At the ωB97M-V/C-PCM//B3LYP-D4 level, the aqueous cleavage of the Si-O bond of Si(OH)F2-OH by F⁻ (3 further explicit waters, etchant at 1 mol/L, associative path) (remark: this method missed its lab check) shows a G_rel of the reactant complex (RC) at 25 °C, with the infinitely separated reactants set to zero of -2.0 kJ mol⁻¹, a Gibbs free energy of the first transition state (Si-F bond formation) relative to the separated reactants at 25 °C of 12.8 kJ mol⁻¹, a free energy of intermediate 1 (adduct) at 25 °C with respect to the separated reactants of -19.4 kJ mol⁻¹, a G_rel(TS2) at 25 °C (Si–O bond making, isolated reactants = 0) of 15.9 kJ mol⁻¹, a G(INT2, adduct) − G(separated reactants) at 25 °C of 14.7 kJ mol⁻¹ and a free energy of the third transition state (2 hydrogen transfers) relative to the isolated reactants at 25 °C of 45.5 kJ mol⁻¹.
According to r2SCAN-D4/SMD//B3LYP-D4, the aqueous cleavage of the Si-N bond of Si(NH2)F2-NH2 (a cluster model of silicon nitride) by water (3 further explicit waters, in pure water, associative path) (remark: this method missed its lab check) has a G_rel of the reactant complex (RC) at 25 °C, with the infinitely separated reactants set to zero of 17.1 kJ mol⁻¹, a free energy of intermediate 1 (adduct) at 25 °C with respect to the separated reactants of 25.4 kJ mol⁻¹, a G(INT2, adduct) − G(separated reactants) at 25 °C of 26.2 kJ mol⁻¹, a ΔG(INT3, adduct) vs. separated reactants at 25 °C of -38.0 kJ mol⁻¹, a ΔG‡ of TS4 (Si–N bond scission) measured from the separated reactants at 25 °C of -16.2 kJ mol⁻¹ and a free energy of the product complex with respect to the isolated reactants at 25 °C of -82.1 kJ mol⁻¹.